{"formula": "AgCuK₂Te₂", "sg": "P-6m2", "case": "Ra on the K site (Ra(K)), substituted fraction x = 1/8", "xc": "rMS-RPBEl", "remark": "doubtful: it includes the strain energy of another functional's geometry", "ΔE_sub [eV]": -0.07}
{"formula": "barium copper sulfur fluoride (BaCuSF)", "case": "(100) film, ≈8-Å-thick layer", "xc": "HLE17", "electron affinity (EA) [eV]": 2.21}